formula, space group, theory, wavelength of the dip in reflectivity [nm], reflectivity at the dip [%]
Ba2AlGe3, Fmmm, r2SCAN meta-GGA, 660, 32
Fe3Ir, P4/mmm, r2SCAN meta-GGA, 390, 51